{"formula": "a-HfO₂ with each replaced O exchanged for 2 F, 2.5 per nm², starting from the bare surface", "case": "recoil ejection of HfF from the surface, E_recoil = 17.18 eV applied to HfF as a whole along the outward surface normal, 2 Hf-O and 2 Hf-F surface bonds, Hf 1.83 Å below the topmost atom, 1.19 nm² cell, 0 K, single trajectory, desorbing fragment = kicked atoms and any ligands dragged along, minus those lost", "xc": "r2SCAN molecular dynamics", "remark": "a learned potential made the glass", "height of the departing fragment above its starting position at 144.86 fs [Å]": 3.51, "height of the departing fragment above its starting position at 177.14 fs [Å]": 4.02}